I⁻ formation from gas-phase TiI2⁻ by neutral loss of TiI was studied in ωB97M-V//ωB97X-D3(BJ) (remark: not checked against measurements; a ground state's spin is unsure), where its E_diss at 0 K equals 2.27 eV.